r2SCAN+rVV10 run on clean GaN(0001)-2×2 with Ga adatoms, reaction N2H4(g) → NH2* + NH2* (dissociative adsorption; NH2 goes to the Ga rest atom and NH2 to the Ga adatom) at an adatom and the nearest rest atom (bare Ga and bare Ga), 1.05 nm² cell finished: zero-point correction to the activation barrier (from the adsorbed state) = -0.11 eV, zero-point correction to the transition-state energy (relative to the separated reactants) = -0.02 eV, zero-point correction to the adsorption energy before reaction = 0.09 eV, zero-point correction to the reaction energy (from the separated reactants to the product) = -0.03 eV